Simulation summary

DFT (PBE) predicts that Zn6S3SeTe2 (P3m1) (+1.6% biaxial strain in the (0001) plane, other dimensions held) has a mh* (harmonic average over directions) of 0.318 m₀.
DFT (PBE) gives Ga5AlP2As4 (R3) (under an applied pressure of 6 GPa) a mh* (harmonic average over directions) of 0.209 m₀.
vdW-DF-C09 gives ScAgBr4 (P2/m) (-1.6% uniaxial strain along [001]) a mh* (harmonic average over directions) of 0.957 m₀, a strain-induced change in total energy of 0.716 meV per atom and a σ (uniaxial, tension positive) of -0.514 GPa.
DFT (r2SCAN) gives BaCaTi2O6 (Amm2) (-0.5% biaxial strain in the (001) plane) a mh* (harmonic average over directions) of 1.289 m₀, a strain-induced change in total energy of 0.851 meV per atom and an average of the two in-plane principal stresses (tension taken as positive) of -1.879 GPa.
MS2 predicts that ordered Ga0.75Al0.25As (Pmm2) ((100) biaxial strain, ε = +1%) has a mh* (harmonic average over directions) of 0.153 m₀.
DFT (PBE) predicts that TiSi3O8 (P3m1) has a mh* (harmonic average over directions) of 1.500 m₀.
PBE+D3 gives ordered Ge0.5Si0.5O2 (P21) ((100) biaxial strain, ε = -1.2%) a mh* (harmonic average over directions) of 2.390 m₀, a strain-induced change in total energy of 0.674 meV per atom and an average of the two in-plane principal stresses (tension taken as positive) of -0.753 GPa.
DFT (PBEsol) gives ordered ScIn0.5Ga0.5O3 (R3) (uniaxial [11-20] strain of -2.4%) (remark: doubtful) a mh* (harmonic average over directions) of 1.348 m₀.
RPBE gives a nanosheet of Cd3ICl5 (remark: doubtful) a mh* (harmonic average over directions) of 3.048 m₀.
DFT (PBE) predicts that ordered In0.5Ga0.5AlO3 (R3) ((0001) biaxial strain, ε = +0.8%) (remark: doubtful) has a mh* (harmonic average over directions) of 1.792 m₀.
LAK predicts that Hf2SnSiO8 (I-4m2) (remark: doubtful) has a mh* (harmonic average over directions) of 3.917 m₀.
DFT (PBEsol) gives alpha-PbF2 (Pnma) (+3.6% biaxial strain in the (001) plane, other dimensions held) a mh* (harmonic average over directions) of 2.104 m₀, a strain-induced change in total energy of 10.81 meV per atom and an average of the two in-plane principal stresses (tension taken as positive) of 3.427 GPa.